Q: What does PBEsol give for a neutral Pt-on-Ni antisite (site 4 of 5) in IrPt2Ni5Si8 (space group Pm) (32-atom cell)?
A: The density of states within about 0.4 eV of the Fermi energy is 0.251 states/eV per atom.

Task: estimate the r²SCAN+D3(BJ) result for P replacing S (site 1 of 4) in TiZnAs2S8 (space group C2, no. 5) (6.25% P substitution).
Answer: average distance from the dopant site to its 2 nearest neighbors 2.088 Å and lattice volume change on a per-atom basis 3.259 %

Q: What does LDA give for a (10-11)-oriented slab of titanium monoxide (thickness ~7 Å, N replacing the outermost O atoms)?
A: The density of states within about 0.2 eV of the Fermi energy is 0.545 states/eV per atom and the maximum spin magnetic moment on a single atom is 0.000 μB.

Task: estimate the PBEsol result for CdZn3Mg2O6 (space group Cm, no. 8).
Answer: mean separation ⟨d⟩ between zinc and its 4 closest neighbors 1.991 Å and mean separation ⟨d⟩ between cadmium and its 4 closest neighbors 2.165 Å

Q: What does MACE-MPA-0+D3(BJ) (machine-learned potential) give for Hg replacing In in CuPt-ordered In0.5Ga0.5As (space group R3m, no. 160) (substituted fraction x = 1/7)?
A: The ΔE_sub is 0.7 eV.

Q: What does r2SCAN give for PtCs2C2 (space group P-3m1, no. 164) (remark: doubtful: it includes the strain energy of another functional's geometry)?
A: The ΔHf is -0.2 eV atom⁻¹.

Task: estimate the PBEsol result for a sheet of MoSSe (space group P63mc) (5 layers) (remark: doubtful: the k-points may have missed a band edge, or a crossing of bands).
Answer: EA 3.6 eV

Q: What does PBE give for body-centered tetragonal indium?
A: The density of states within about 0.2 eV of the Fermi energy is 0.449 states/eV per atom and the Fermi velocity averaged over the Fermi surface is 15.33 10⁵ m/s.

Task: estimate the rev-vdW-DF2 result for a free-standing 2D crystal of Sn2ZrHfS8 (space group Pm, no. 6) (2-layer-thick film).
Answer: EA 5.6 eV

Q: What does PBE give for a neutral N vacancy (site 2 of 2) in beta-silicon nitride (space group P63/m, no. 176) (28 atoms per supercell)?
A: The calculated largest energy gap near the Fermi level is 2.203 eV and the calculated HOMO-LUMO gap is 0.000 eV.
In experiments on undoped Si3N4 (amorphous), the band gap is 5.0 eV (approximate value).

Task: estimate the rVV10 result for a neutral O self-interstitial in BST50 (space group Cm, no. 8) (30 atoms per supercell, pure elements as reference) (remark: doubtful: it includes the strain energy of another functional's geometry).
Answer: E_form 1.9 eV

Task: estimate the PBEsol result for the (010) surface of monoclinic YLiO2 (d_slab = 6.1 Å).
Answer: EA 1.7 eV